Simulation summary

Within r2SCAN+D3(BJ)-ATM, the (010) face of ZrO₂ [C2/m, No. 12] (16.3 Å thick film) is found to have a CBM depth below vacuum of 2.41 eV. In the lab, ZrO2 (phase not stated) shows an electron affinity of 2.4 eV.